Simulation summary

Hf5 N2 Zr3 (C2/c, #15), neutral O in an interstitial position, 40-atom cell / DFT (r2SCAN) / largest shift of a host atom: 0.063 Å
Ru2Rh (P-3m1) / DFT (r2SCAN) / volume: 13.6 Å³ per atom
Cu1 Ga1 Hf1 Sc1 (F-43m, #216), neutral Hf monovacancy, 32-atom cell / hybrid DFT (HSE06) / density of states within about 0.4 eV of the Fermi level: 0.470 states/eV per atom / spin polarisation near the Fermi level: -8.95 % / net spin moment of the cell: 1.47 μB / largest spin moment on one atom: 0.328 μB
C3 Co1 P3 Sr3 (P6_3/m, #176) / DFT-PBEsol (remark: doubtful: the gap is so narrow that the bands may be inverted) / hole mass (harmonic mean over directions): 0.629 m_e
Na2 Nb2 S1 Se3 (P3m1, #156) / HISS (remark: doubtful) / mean electron mass: 0.53 electron masses
N8 Nb3 Ta5 (Amm2, #38) / HSE12s / volume: 10.4 Å³ per atom
Ca1 Sn2 Sr1 Zn2 (P3m1, #156) / hybrid DFT (HSE06) / calculated band gap: 0.00 eV
Al5PAsSb3 (R3m), (11-20) surface, 6.3 Å film / DFT (r2SCAN) / ionization potential: 5.30 eV
Ge2 Se2 Sn1 Te1 (P3m1, #156) / WC (remark: doubtful: it includes the strain energy of another functional's geometry) / energy of formation: -0.23 eV per atom
Hg1 S1 (P4_2/mnm, #136), Au substituting for Hg, 1 in 16 / DFT (r2SCAN) / substitution energy: 1.34 eV
P1 Zn1 Zr3 (Cmcm, #63) / hybrid DFT (HSE06) / calculated band gap: 0.00 eV
Y2Pt4Ga3Si (P-4m2) / optB88-vdW / density of states within about 0.4 eV of the Fermi level: 0.445 states/eV per atom